Simulation summary

crystal, symmetry, system, method, magnetic moment of Si (in the lowest state) [μB], relaxation volume (in the lowest state) [Å³], shortest Si-Zr distance (in the lowest state) [Å]
hexagonal zirconium (Zr), "P6_3/mmc, #194", "vacancy-assisted Si migration, replacing zirconium, with a zirconium-site vacancy as its partner", r2SCAN meta-GGA, 0.0, -25.7, 2.99